Computed values

rhombohedral Ga2Al3N3P2 (R3m), S substitutional on P (next to 1 Al and 3 Ga), site fraction 1/8 / PBEsol / density of states within about 0.4 eV of the Fermi energy 0.104 states/eV per atom